MnWCoNi [Fmmm] was studied in LDA, where its density equals 13.14 g/cm³, its mean distance to the nearest neighbour equals 2.415 Å, its lattice constant a equals 4.948 Å, its lattice constant b equals 7.345 Å, its lattice constant c equals 9.914 Å and its mean distance from Mn to its 12 nearest neighbours equals 2.500 Å.